Computed values

NaSrHgBi [F-43m], -4.5% biaxial strain in the (001) plane | DFT-PBEsol | volume 27.8 A^3/atom
TaW$_2$SiMo$_2$ [I4/mmm] | DFT (LDA) | volume 15.0 A^3/atom
C$_{10}$H$_6$F$_2$AuI$_4$N$_2$ [P-1] | HSE06+D3(BJ) | volume 16.7 A^3/atom
LiCuAg2Cl4 [Pmm2] | DFT-PBEsol | volume 22.1 A^3/atom
ScTaPt4Ga2 [P-6m2] | DFT (r2SCAN) | volume 16.6 A^3/atom
Ir$_7$Cr [Fm-3m] | DFT (r2SCAN) (remark: doubtful) | volume 14.1 A^3/atom
HfTiGe2O8 [I-4], -1.6% biaxial strain in the (001) plane | WC | volume 9.7 A^3/atom
LiCuAg3Zn4 [Imm2], +1.5% biaxial strain in the (010) plane | HISS | volume 15.5 A^3/atom
In$_2$Hf$_3$ [R-3m] | PET-OMat-S (machine-learned potential) | volume 22.0 A^3/atom
hexagonal NbB$_2$ | MS-B86bl | volume 9.2 A^3/atom
Al$_5$ScLu$_4$ [P4/mmm] | DFT (r2SCAN) | volume 20.9 A^3/atom
AuNi$_2$Ti [P4/mmm] | SevenNet-0 (machine-learned potential) | volume 13.5 A^3/atom
Sn$_3$Ru$_2$La$_3$ [C2/m] | MS-B86bl | volume 25.7 A^3/atom
CdSn$_4$S$_4$Te [I4/m] | DFT-PBEsol | volume 24.6 A^3/atom
ZrTiC2 [P-3m1] | vdW-DF-cx | volume 11.5 A^3/atom
WTa$_3$Se$_8$ [R-3m] | rev-vdW-DF2 | volume 21.8 A^3/atom
Sc4AuHgC2 [P-6m2] | DFT-PBEsol | volume 16.9 A^3/atom
PdNiBaP$_4$ [I-4m2], -1.5% uniaxial strain along [100] | HSEsol | volume 18.0 A^3/atom
WTaS$_2$Te$_2$ [P3m1], -2.4% biaxial strain in the (0001) plane | r2SCAN+D3(BJ) | volume 21.2 A^3/atom
ZrTe$_5$ [Cmcm] | DFT (LDA) | volume 32.1 A^3/atom
PdPtFe$_4$ [F-43m], +2% uniaxial strain along [001] | r2SCAN+rVV10 | volume 13.0 A^3/atom
In$_3$PtPd$_2$Ta$_3$ [P-62m] | DFT (r2SCAN) | volume 17.7 A^3/atom
In3GaAl2Sb6 [Pm] | DFT (r2SCAN) | volume 32.1 A^3/atom
PtPdSi [Amm2], +3% uniaxial strain along [100] | DFT (r2SCAN) | volume 14.4 A^3/atom